Calculated properties

| Compound | Space group | System | Theory | Remark | ZPL position for hole capture by a center of charge -1 [eV] | Franck–Condon relaxation energy on hole trapping by the -1 charge state [eV] | ⟨ħω⟩ (h⁺ capture, initial q = -1) [meV] | Lower bound on the Huang–Rhys factor S for hole capture in charge state -1 | Classical activation barrier to radiationless hole capture at a centre of charge -1 [eV] | Free-to-bound emission peak (radiative hole capture, initial q = -1) [eV] |
|---|---|---|---|---|---|---|---|---|---|---|
| orthorhombic AlAgP2S6 | Fdd2, orthorhombic | Br(S) defect, at (0.02, 0.24, 0.5) on the 16b Wyckoff position | r2SCAN with HSE06 band edges | further charges may be stable | 1.67 | 0.65 | 25 | 25.8 | 0.40 | 1.02 |